DFT results

r²SCAN+rVV10 gives the Ba2GeSb4S10(001) surface (P42/mbc) (top layer 2 S, then Sb4S2, from the bulk band edges) a conduction band minimum below the vacuum level of 4.4 eV.

DFT-r2SCAN gives the ZnTiN2(101) surface (I-42d) (top layer a half-occupied layer of N, then Zn, from the bulk band edges) a conduction band minimum below the vacuum level of 4.2 eV.

DFT-r2SCAN gives the Cu2SiSe2S(100) surface (Cmc21) (top layer Se, then Cu, from the bulk band edges) a conduction band minimum below the vacuum level of 3.8 eV.

DFT-HSE06 predicts that the (10-12) surface of SiC (P63mc) (ending in C over Si (out of SiC), C, C, half a plane of Si, Si (out of SiC), SiC (out of SiC2), C, C, 2 Si, Si (out of SiC), 2 C, C, Si, 2 Si (out of Si2C) and SiC, from the bulk band edges) has a conduction band minimum below the vacuum level of 3.6 eV. As measured, SiC (α (hexagonal), P63mc) has an electron affinity of 3.3 eV.

DFT-r2SCAN gives the BaGe7P12(02-21) surface (R-3) (top layer P, then P, from the bulk band edges) a conduction band minimum below the vacuum level of 3.8 eV.

DFT-r2SCAN gives the CaZnO2(110) surface (Pna21) (top layer O, then Ca and Ca, from the bulk band edges) a conduction band minimum below the vacuum level of 1.0 eV.

DFT-r2SCAN predicts that the RhSi3P3(001) surface (P21) (top layer P, then SiP, from the bulk band edges) has a conduction band minimum below the vacuum level of 4.3 eV.

DFT-HSE06 predicts that the alpha-AgSbS2(101) surface (C2/c) (top layer a half-occupied layer of Ag, then S, from the bulk band edges) has a conduction band minimum below the vacuum level of 3.4 eV.

DFT-r2SCAN predicts that the CaGa2As2(10-10) surface (P63/mmc) (top layer Ga (out of GaAs), then As (out of GaAs) and Ca, from the bulk band edges) has a conduction band minimum below the vacuum level of 2.7 eV.

DFT-r2SCAN gives the (001) surface of ErPS (Pnma) (ending in 2 S over Er, from the bulk band edges) (remark: 4f levels left out) a conduction band minimum below the vacuum level of 5.3 eV.

DFT-r2SCAN predicts that a (110)-oriented surface of petedunnite (CaZnSi2O6) (C2/c) (top layer O, then Zn, from the bulk band edges) has a conduction band minimum below the vacuum level of 2.7 eV.

DFT-HSE06 gives a (001)-oriented surface of Zr2(PO4)2(SeO4) (Cc) (top layer O, then Zr, from the bulk band edges) a conduction band minimum below the vacuum level of 3.7 eV.